Simulation summary

We ran LDA on a two-dimensional (2D) nanosheet of SnPtS4 in P2/m (2 layers) and found that its electron affinity is 5.02 eV.